formula	space group	system	method	remark	result
RhCaGeSi2	I4mm, tetragonal	neutral Ge vacancy (V_Ge), calculated in a cell of 25 atoms	DFT (PBEsol)	-	density of states within about 0.4 eV of the Fermi energy 0.416 states/eV per atom
HfAgGe2	P4/nmm	(101) surface, 3.6 Å film	r2SCAN+rVV10	-	E_surf 1.62 J m-2
RuIrO4	I41md	(110) surface, 11.2 Å film	PBEsol+DMFT	-	calculated electronic band gap 0.00 eV
Ta2Hf3S3Se7	P3m1, trigonal	neutral Se vacancy (V_Se) (site 7 of 7), calculated in a cell of 45 atoms	HSE06+D3(BJ)	-	density of states within about 0.4 eV of the Fermi energy 0.361 states/eV per atom
Ag2LaMg	P63/mmc, hexagonal	(10-10) slab, 12.5 Å thick film	HSE06 hybrid DFT	-	density of states within about 0.2 eV of the Fermi energy 0.603 states/eV per atom
PtSn4-type Sn4Ir	-	(010) slab, 23.0 Å thick film	HISS	-	electron work function 4.63 eV
Y3AuZn2	P-3m1	(10-10) surface, 13.0 Å film	HSE06 hybrid DFT	doubtful: it includes the strain energy of another functional's geometry	E_surf 1.25 J m-2
PtZr2Ge2	C2/m, monoclinic	-	r2SCAN+SOC	-	density of states within about 0.4 eV of the Fermi energy 0.432 states/eV per atom
Ti3MoRh2	P4/mmm	(110) surface, 4.4 Å film	DFT-LDA	doubtful: it includes the strain energy of another functional's geometry	E_surf 2.54 J m-2
V2Zn2MgO8	C2/m, monoclinic	-	HISS	-	calculated electronic band gap 5.44 eV
LiInSi2O6	C2/c	(001) surface, 7.6 Å film	r2SCAN meta-GGA	-	avg. NN distance r_NN 1.685 Å; slab thickness between the outermost nuclei 7.090 Å; min. internuclear distance 1.549 Å
YLiPo2	R-3m, rhombohedral	(11-20) slab, 13.1 Å thick film	DFT (PBEsol)	-	ionization potential (IP) 4.57 eV